Calculated properties

Task: estimate the r²SCAN ΔSCF result for amorphous In-Ga-Zn oxide (In:Ga:Zn = 2:3:1) (defect-free, quenched sample 3) (remark: such values missed their lab check; a learned potential made the glass).
Answer: change in the mean binding-energy difference O 1s less In 3d (relative to crystalline In2O3) 0.22 eV, change in the mean binding-energy difference O 1s less Ga 2p (relative to crystalline β-Ga2O3) -0.24 eV and change in the mean binding-energy difference O 1s less Zn 2p (relative to crystalline ZnO) -0.34 eV

Q: What does HSE06 ΔSCF on r²SCAN geometries give for amorphous In-Zn oxide (In:Zn = 1:1) (defect-free, quenched sample 6) (remark: such values missed their lab check; a learned potential made the glass)?
A: The change in the mean binding-energy difference O 1s less In 3d (relative to crystalline In2O3) is -0.09 eV and the change in the mean binding-energy difference O 1s less Zn 2p (relative to crystalline ZnO) is -0.54 eV.